SnCl3(OH2) + Cl channel of gas-phase SnCl4(OH2) dissociation by r2SCAN-D4//ωB97X-D3(BJ) (remark: not checked against measurements) → bond dissociation energy at 0 K 3.38 eV
P(O)H + O channel of gas-phase PO2H dissociation by CCSD(T)//ωB97X-D3(BJ) (remark: not checked against measurements) → bond dissociation energy at 0 K 5.75 eV
gas-phase dissociation LaCl3(NCMe) → LaCl2(NCMe) + Cl, NCMe: acetonitrile by B2GP-PLYP-D3(BJ)//ωB97X-D3(BJ) (remark: not checked against measurements) → bond dissociation energy at 0 K 5.17 eV
gas-phase dissociation MoO2Cl(NEtMe) → MoO2Cl + NEtMe by PBE0-D3(BJ)//ωB97X-D3(BJ) (remark: not checked against measurements) → bond dissociation energy at 0 K 3.60 eV
SiBr + H channel of gas-phase SiHBr dissociation by r2SCAN-D4//ωB97X-D3(BJ) (remark: not checked against measurements) → bond dissociation energy at 0 K 2.94 eV
CoCl2(PH3)(g) dissociating to CoCl2(g) and PH3(g) by CCSD(T)//ωB97X-D3(BJ) (remark: not checked against measurements) → bond dissociation energy at 0 K 0.67 eV
the gas-phase dissociation GaCl2(PH3) → GaCl(PH3) + Cl by r2SCAN-D4//ωB97X-D3(BJ) (remark: not checked against measurements) → bond dissociation energy at 0 K 2.60 eV
CuCl + F channel of gas-phase CuFCl dissociation by ωB97M-V//ωB97X-D3(BJ) (remark: not checked against measurements) → bond dissociation energy at 0 K 3.31 eV
Au(C2H4) + Cl channel of gas-phase AuCl(C2H4) dissociation by PBE0-D3(BJ)//ωB97X-D3(BJ) (remark: not checked against measurements) → bond dissociation energy at 0 K 4.52 eV
InBr + F channel of gas-phase InFBr dissociation by r2SCAN-D4//ωB97X-D3(BJ) (remark: not checked against measurements) → bond dissociation energy at 0 K 2.95 eV
HfFCl2 + F channel of gas-phase HfF2Cl2 dissociation by B2GP-PLYP-D3(BJ)//ωB97X-D3(BJ) (remark: not checked against measurements) → bond dissociation energy at 0 K 6.87 eV
fragmentation of VH into vanadium and hydrogen atoms in the vapor phase by PBE0-D3(BJ)//ωB97X-D3(BJ) (remark: not checked against measurements; a ground state's spin is unsure) → bond dissociation energy at 0 K 2.83 eV